DFT results

DFT (PBEsol) gives HgZn2S2Se(11-20) (R3m) (9.8 Å thick) a surface energy of 0.22 J/m2. r2SCAN+SOC gives ScNi4As2(0 0 1) (P42/mnm) (9.3 Å thick) (remark: doubtful: it includes the strain energy of another functional's geometry) a surface energy of 1.72 J/m2.